## Ag3Al (C2/c), (001) surface, 11.7 Å film
HSEsol results
remark: doubtful: it includes the strain energy of another functional's geometry
surface energy per unit area: 1.00 J m⁻²